Computed values

Formula & Symmetry & System & Functional & E$_{surf}$ [J/m^2] \\
\hline
Ni$_{4}$Fe & C2/m & (100) slab, t$_{film}$ = 3.6 Å & GGA-PBEsol & 2.70 \\